Simulation summary

compound & space group & expt. & method & bulk modulus [GPa] \\
\hline
Hf$_{2}$O & P-31m & - & r2SCAN+rVV10 & 189 \\
Zn5Se4S & R3m & - & r2SCAN+rVV10 & 70 \\
Y16FeW7O48 & P1 & - & r2SCAN meta-GGA & 147 \\
Zr$_{3}$TaSe$_{8}$ & R-3m & - & r2SCAN+D4 & 33 \\
Magnéli phase trivanadium pentoxide & P2/c & bulk modulus 269 GPa (single crystal, isothermal, linear PV fit, diamond anvil cell XRD) & r2SCAN+U & 210 \\
Ba$_{12}$Ru$_{3}$WO$_{28}$ & P-1 & - & r2SCAN meta-GGA & 80 \\
Zr2TaC2 & C2/m & - & r2SCAN meta-GGA & 190 \\
Ca$_{6}$RuO$_{8}$ & Fm-3m & - & r2SCAN meta-GGA & 113 \\
Ho$_{3}$AlN & Pm-3m & - & r2SCAN meta-GGA & 100 \\
BaLaAlO$_{4}$ & P2$_{1}$2$_{1}$2$_{1}$ & - & r2SCAN meta-GGA & 113 \\
RaSr$_{23}$Zr$_{4}$O$_{32}$ & Cmmm & - & r2SCAN meta-GGA & 91 \\
Sc$_{6}$AsSe$_{3}$ & P2$_{1}$/m & - & r2SCAN meta-GGA & 76 \\
Ni$_{4}$GaGe & Pmc2$_{1}$ & - & r2SCAN meta-GGA & 191 \\
NbCuGa$_{2}$ & P4/mmm & - & r2SCAN+rVV10 & 156 \\
Li$_{24}$RhNb$_{7}$O$_{32}$ & Cm & - & r2SCAN meta-GGA & 103 \\
CoGa8Sn7F40 & C2 & - & r2SCAN meta-GGA & 25 \\